compound	space group	theory	theoretical min. direct gap [eV]	harmonic average of the effective mass of holes over crystal directions [m0]
YGe2NbO8	I-4, tetragonal	DFT-HSE06	4.632	1.546